First-principles data

formula, space group, case, functional, result
CsBiO3, "Pm-3m, cubic", "ε_[001] = -1.6%, uniaxial", PET-OMat-S (machine-learned potential), "energy relative to the unstrained structure 2.364 meV per atom; uniaxial stress (+ tensile, − compressive) -2.823 GPa"
Ti2GeSi3, "P2/c, monoclinic", (001) plane strained biaxially by +1%, PET-OMat-S (machine-learned potential), energy relative to the unstrained structure 2.314 meV per atom; average of the two in-plane principal stresses (tension taken as positive) 2.481 GPa
gamma-CuCl, -, "ε_[110] = +3%, uniaxial", PET-OMAD-S+D3(BJ) (machine-learned potential), "energy relative to the unstrained structure 0.969 meV per atom; uniaxial stress (+ tensile, − compressive) 0.635 GPa"
In3AsSb2, "I4/mmm, tetragonal", (001) plane strained biaxially by -3%, PBE, energy relative to the unstrained structure 20.87 meV per atom; average of the two in-plane principal stresses (tension taken as positive) -4.103 GPa
Ba2SrSn3O9, "P4/mmm, tetragonal", "biaxially strained by +3% in the (001) plane, cell otherwise fixed", PET-MAD-S 1.6+D3(BJ) (machine-learned potential), energy relative to the unstrained structure 27.63 meV per atom; average of the two in-plane principal stresses (tension taken as positive) 9.870 GPa
PbMg2SeTe2, "Imm2, orthorhombic", "ε_[010] = +2%, uniaxial", SCAN, "energy relative to the unstrained structure 0.860 meV per atom; uniaxial stress (+ tensile, − compressive) 0.391 GPa"
Ba2TiSnO6, P4mm, -0.5% biaxial strain in the (001) plane, PET-MAD-S 1.6 (machine-learned potential), energy relative to the unstrained structure 0.675 meV per atom; average of the two in-plane principal stresses (tension taken as positive) -1.615 GPa
HfNiSi, "F-43m, cubic", "ε_[001] = +0.75%, uniaxial", optB86b-vdW, "energy relative to the unstrained structure 0.596 meV per atom; uniaxial stress (+ tensile, − compressive) 1.663 GPa"
cubic SrTiO3, Pm-3m, -1% uniaxial strain along [110], PBEsol, "energy relative to the unstrained structure 1.116 meV per atom; uniaxial stress (+ tensile, − compressive) -2.935 GPa"
Ge2Si, "C2/m, monoclinic", "biaxially strained by +1% in the (001) plane, cell otherwise fixed", SCAN, energy relative to the unstrained structure 2.593 meV per atom; average of the two in-plane principal stresses (tension taken as positive) 1.943 GPa
Pb2HfTiO6, "Pmm2, orthorhombic", (001) plane strained biaxially by +0.5%, PET-MAD-S 1.6 (machine-learned potential), energy relative to the unstrained structure 0.471 meV per atom; average of the two in-plane principal stresses (tension taken as positive) 1.129 GPa
InGa3As4, "Amm2, orthorhombic", "biaxially strained by +4.5% in the (001) plane, cell otherwise fixed", SevenNet-0 (machine-learned potential), energy relative to the unstrained structure 32.76 meV per atom; average of the two in-plane principal stresses (tension taken as positive) 4.212 GPa